We ran PET-MAD-S 1.6 (machine-learned potential) on monoclinic Ge2BiSbTe5 (Cm, no. 8) and found that its V/N is 33 A^3/atom.
We ran SevenNet-0 (machine-learned potential) on a neutral native Nb interstitial in trigonal SnHfNb2S8 (P3m1, no. 156) (48-atom cell, from the pure elements) (remark: doubtful: it includes the strain energy of another functional's geometry) and found that its formation energy is -1.2 eV.
When orthorhombic ordered NbAs0.5P0.5 (Imm2, no. 44) is calculated with PET-OMat-S (machine-learned potential), the lowest optical phonon frequency at Γ (imaginary shown as negative) is 154.7 1/cm.
We ran HSE on the (001) facet of tetragonal ordered Ge0.5Si0.5O2 (P-421m, no. 113) (16.7 Å film) and found that its VBM depth below vacuum is 7.7 eV.
We ran AM05 on orthorhombic Co3NiGeSi3 (Amm2, no. 38) (remark: doubtful: it includes the strain energy of another functional's geometry) and found that its formation energy referenced to the Amm2 phases of Ni4GeSi3 and Co4GeSi3 is -13.57 meV atom⁻¹.
We ran HSE06@PBE on an isolated sheet of trigonal ordered In0.5Ga0.5Se0.5Te0.5 (P3m1, no. 156) (1 layer) and found that its calculated band gap E_g is 1.0 eV.
We ran GGA-PBEsol on the (010) surface of CoNiGeSi (Pmn21) (10.5 Å film) and found that its specific surface energy is 2.4 J/m².
When neutral Ca on the Cu site in tetragonal CaCuF4 (I4/mcm, no. 140) (24-atom cell, from the pure elements) is calculated with r²SCAN (remark: doubtful: it includes the strain energy of another functional's geometry), the formation energy is -6.5 eV.
We ran r²SCAN on the (100) surface of SrBiO2I (Cmcm) (11.7 Å film) and found that its specific surface energy is 0.9 J/m².
We ran GGA-PBE on Ba substituting for K in K (Im-3m) (1 in 32) and found that its mean density of states in a window of roughly ±0.4 eV centred on E_F is 0.858 states/eV per atom.
We ran GGA-PBE on an isolated sheet of ordered Sn0.5Ge0.5Se and found that its unit cell dimension a is 4.105 Å, its b is 4.458 Å, its mean nearest-neighbor separation is 2.619 Å, its thickness between the outermost atoms is 2.682 Å and its average distance from Se to its 3 nearest neighbors is 2.717 Å.
We ran GGA-PBE on orthorhombic ordered PbZr0.5Ti0.5O3 (Pmm2, no. 25) and found that its E_form is -2.4 eV/atom.